Simulation summary

When B2 NiGa is calculated with mBEEF, the electronic density of states near the Fermi level (within about 0.4 eV) is 0.437 states/eV per atom.
We ran DFT (PBEsol) on C6 Mo1 Si3 V1 W1 (P3m1, trigonal) (2 + 2 superlattice) and found that its E<sub>f</sub> is 0.2 eV/atom.
We ran DFT (PBEsol) on As1 Ca2 H2 Mn2 Sb1 (P2<sub>1</sub>/m, monoclinic) (2 + 2 superlattice) (remark: not the ground state) and found that its net magnetization is 0.4 μ_B/atom.
We ran DFT (PBEsol) on CsGdSeS (P2/m) (1 + 1 superlattice) and found that its compression modulus is 40 GPa.
When HfPd (P4/nmm) is calculated with PBEsol+SOC (remark: doubtful: the average over energy may be far from the value at the Fermi level itself, and can even change the other way), the electronic density of states near the Fermi level (within about 0.4 eV) is 0.918 states/eV per atom.
We ran r2SCAN meta-GGA on Ag2 Al1 In1 La1 (I4mm, tetragonal) (1 + 1 superlattice) and found that its E<sub>f</sub> is -0.4 eV/atom.
We ran GLLB-SC on Ba3 S1 Se1 Te1 (P2/c, monoclinic) (2 + 2 superlattice) and found that its calculated energy gap is 3.6 eV.
When Pt1 Ru1 V2 (Pmmm, orthorhombic) (1 + 1 superlattice) is calculated with r2SCAN meta-GGA, the avg. distance from Ru to its 12 NNs is 2.672 Å.
We ran SevenNet-0 (machine-learned potential) on C1 Cu1 In1 Tb1 Y1 (Pmmm, orthorhombic) (1 + 1 superlattice) and found that its G<sub>H</sub> is 29.37 GPa, its Young's modulus (Voigt–Reuss–Hill average) is 78.89 GPa, its highest Γ-point phonon frequency of the simulation cell is 754.2 cm-1, its Poisson's ratio (Hill) is 0.343, its v<sub>L</sub> (polycrystal) is 4.156 km/s and its transverse wave speed c<sub>T</sub> in a polycrystalline solid is 2.030 km/s.
We ran EAM (force field) on Ag4 Pd1 (Immm, orthorhombic) and found that its V/N is 17 A^3/atom.
When Mo2 Nb1 Si2 Zr1 (Pmn2<sub>1</sub>, orthorhombic) is calculated with r2SCAN meta-GGA, the V/N is 16 A^3/atom.
We ran rev-vdW-DF2 on a sheet of FeCl2 and found that its net magnetization is 1.3 μ_B/atom.